ordered Si0.5Ge0.5 (0001) surface in #187, H-terminated 19.4 Å slab / SCAN / surface energy referenced to the bulk and molecular H2 0.321 J m⁻²
zinc-blende CSi (110) surface, H-terminated 6.2 Å slab / DFT-PBEsol / surface energy referenced to the bulk and molecular H2 -0.059 J m⁻²
Ge in Ia-3, (110) surface, 10.0 Å film, hydrogen-capped / DFT-PBE / surface energy referenced to the bulk and molecular H2 0.411 J m⁻²